With r²SCAN+rVV10 with HSE06 band edges, we obtain for TiSb₂ (110) on a BeS (110) substrate (remark: this method failed a lab check: a barrier's change between two metals on one substrate) an electron barrier of 1.65 eV and a hole barrier of 2.43 eV.